Simulation summary

[RPBE ΔSCF on r²SCAN+rVV10 geometries] clean Ru(0001) surface, C atom (in C7H9Ru; bonded to 3 H and C) of the adsorbed product of the step Ru(EtCp)2 → Ru(EtCp)* + EtCp*, coverage = 0.99/nm2 (remark: its lab check passed, but had no case like this; the product may have lower forms): C 1s core-level binding energy relative to EF (calibrated against one experimental peak) = 284.82 eV
[PBEsol ΔSCF on r²SCAN+rVV10 geometries] clean Mo(110) surface, C atom (bonded to 2 H and 2 C; C-C 1.52 to 1.53 Å) of intact adsorbed BuPO3H2, coverage = 0.65/nm2 (remark: its lab check passed, but had no case like this): C 1s core-level binding energy relative to EF (calibrated against one experimental peak) = 284.88 eV
[PBEsol ΔSCF on r²SCAN+rVV10 geometries] (-111)-oriented monoclinic HfO2 after surface hydroxylation (2.3 × 10¹⁴ terminal and 2.3 × 10¹⁴ bridging OH groups/cm²), C atom (in C10H14IrO4; bonded to 3 H and C; one of 4 alike) of the adsorbed product of the step O-H* + Ir(acac)3 → O-Ir(acac)2* + Hacac, coverage = 0.76/nm2 (remark: its lab check passed, but had no case like this; the product may have lower forms): EB(C 1s) (adsorbate-free surface E_vac = 0, calibrated to one experimental line) = 290.07 eV
[r²SCAN ΔSCF on r²SCAN+rVV10 geometries] OH- and H-passivated Si(100)-2×1 (one of each per dimer, OH lining one side of the row and H the other), C atom (in a molecule with no bond to the surface; bonded to 3 H and N; one of 2 alike) of intact adsorbed HNMe2, coverage = 0.85/nm2 (remark: the surface is metastable, as it has a lower form): EB(C 1s) (adsorbate-free surface E_vac = 0, calibrated to one experimental line) = 290.44 eV
[PBEsol ΔSCF on r²SCAN+rVV10 geometries] pristine Cu2O (111) facet, C atom (in C8H21N2Si; bonded to 3 H and C; one of 4 alike) of reacted SiH2(NEt2)2 (split into C8H21N2Si (on Cu and O) and H (on Cu)), coverage = 0.81/nm2 (remark: its lab check passed, but had no case like this; another termination may be more stable; the surface is metastable, as it has a lower form; includes a rearrangement of the slab; other products may be lower): EB(C 1s) (adsorbate-free surface E_vac = 0, calibrated to one experimental line) = 290.49 eV
[r²SCAN ΔSCF on r²SCAN+rVV10 geometries] clean Ge(100)-p(2×2) with buckled dimers, C atom (bonded to 2 O and C) of intact adsorbed EtCOOH, coverage = 0.78/nm2 (remark: less sure, as electrons probably drifted into a level that the hole pulls down): EB(C 1s) (adsorbate-free surface E_vac = 0, calibrated to one experimental line) = 293.20 eV
[PBEsol ΔSCF on r²SCAN+rVV10 geometries] pristine MgO (100) facet, C atom (bonded to H, O and 2 C) of intact adsorbed AlMe2(OiPr), coverage = 0.71/nm2 (remark: its lab check passed, but had no case like this): EB(C 1s) (adsorbate-free surface E_vac = 0, calibrated to one experimental line) = 290.99 eV
[HSE06 ΔSCF on r²SCAN+rVV10 geometries] ZnO(10-10) (wurtzite, clean surface), C atom (in C2H6N; bonded to 3 H and N; one of 2 alike) of the adsorbed product of the step ZrCp(NMe2)3 → Zr(C5H5)(NMe2)2* + NMe2*, coverage = 0.75/nm2 (remark: its lab check passed, but had no case like this; the product may have lower forms): EB(C 1s) (adsorbate-free surface E_vac = 0, calibrated to one experimental line) = 290.12 eV
[r²SCAN ΔSCF on r²SCAN+rVV10 geometries] hydroxylated monoclinic ZrO2(-111), with 4.5 bridging OH per nm², C atom (in C6H17HfN2O; bonded to 2 H, N and C; one of 2 alike) of the adsorbed product of the step O-Hf(NEtMe)3* + H2O → O-Hf(NEtMe)2(OH)* + HNEtMe (earlier: Hf(NEtMe)4 binds at O-H and loses NEtMe as HNEtMe), coverage 0.75 per nm² (remark: its lab check passed, but had no case like this; the product may have lower forms): EB(C 1s) (adsorbate-free surface E_vac = 0, calibrated to one experimental line) = 290.32 eV
[PBEsol ΔSCF on r²SCAN+rVV10 geometries] (101)-oriented α-cristobalite SiO2 with surface concentrations of 2.4 × 10¹⁴ OSi(CH3)3/cm² and 2.4 × 10¹⁴ OH/cm², C atom (in C5H5F3O2; bonded to H and 2 C) of reacted trifluoroacetylacetone (enol) (turned into C6H8F3O2 (with CH3 from the slab, on Si)), coverage = 0.61/nm2 (remark: its lab check passed, but had no case like this; one of several forms of this termination; other products may be lower): EB(C 1s) (adsorbate-free surface E_vac = 0, calibrated to one experimental line) = 289.04 eV
[r²SCAN ΔSCF on r²SCAN+rVV10 geometries] bare C54-TiSi2(001), C atom (bonded to H, 2 C and Ru, and to Ti of the surface) of intact adsorbed RuCp2, coverage 0.64 per nm² (remark: its lab check passed, but had no case like this; the thin slab distorts; the surface is metastable, as it has a lower form; partly dissociated, with a bond stretched by over 18%; a bond of the surface opens): C 1s core-level binding energy relative to EF (calibrated against one experimental peak) = 284.40 eV
[HSE06 ΔSCF on r²SCAN+rVV10 geometries] bare Si0.5Ge0.5(100) in the p(2×2) buckled-dimer reconstruction, C atom (bonded to O, and to Si of the surface) of intact adsorbed CO, coverage = 0.82/nm2 (remark: one random arrangement of the alloy; less sure, as electrons probably drifted into a level that the hole pulls down): EB(C 1s) (adsorbate-free surface E_vac = 0, calibrated to one experimental line) = 292.06 eV
[r²SCAN ΔSCF on r²SCAN+rVV10 geometries] clean Cu(111) surface, C atom (bonded to H and 2 C, and to Cu of the surface; one of 2 alike) of intact adsorbed ScCp3, coverage = 1.14/nm2 (remark: its lab check passed, but had no case like this; partly dissociated, with a bond stretched by over 18%): C 1s core-level binding energy relative to EF (calibrated against one experimental peak) = 284.23 eV
[r²SCAN ΔSCF on r²SCAN+rVV10 geometries] bare TiN(100), C atom (bonded to 2 H and O, and to Ti of the surface) of intact adsorbed HCHO, coverage 0.86 per nm² (remark: its lab check passed, but had no case like this): C 1s core-level binding energy relative to EF (calibrated against one experimental peak) = 284.38 eV
[HSE06 ΔSCF on r²SCAN+rVV10 geometries] clean (1-102)-oriented α-Al2O3 surface, C atom (bonded to 3 H and C) of intact adsorbed EtOH, coverage = 0.82/nm2: EB(C 1s) (adsorbate-free surface E_vac = 0, calibrated to one experimental line) = 290.58 eV
[r²SCAN ΔSCF on r²SCAN+rVV10 geometries] pristine β-Si3N4(0001), C atom (bonded to 3 C and N; C-C 1.53 Å, C-N 1.56 Å) of intact adsorbed SiH2(NHtBu)2, coverage = 0.67/nm2 (remark: its lab check passed, but had no case like this; the surface is metastable, as it has a lower form; partly dissociated, with a bond stretched by over 18%; at best metastable, as a reacted form is lower): EB(C 1s) (adsorbate-free surface E_vac = 0, calibrated to one experimental line) = 292.10 eV